Compound & Space group & Case & Theory & Computed E$_g$^dir [eV] \\
\hline
Cd$_5$S$_2$SeTe$_2$(010) slab & Cm, #8 & 4.3 Å slab & HISS+SOC & 3.132 \\
ReTe$_2$ & P$\bar{1}$, #2 & isolated sheet, layer number N = 1 & r2SCAN+rVV10+SOC & 1.199 \\
Sr2ZnPAs & Cmc21 & (110) surface, 4.1 Å film & HISS & 1.815 \\
fergusonite LuNbO$_4$(110) slab & - & 4.7 Å slab & PBEsol & 3.995 \\